Simulation summary

When GeHfO₈Sn₂ (space group Cmmm) is calculated with r2SCAN, the lattice constant a is 6.624 Å, the lattice constant b is 6.644 Å, the lattice constant c is 6.269 Å, the density is 7.421 g/cm³ and the mean distance to the nearest neighbour is 1.976 Å.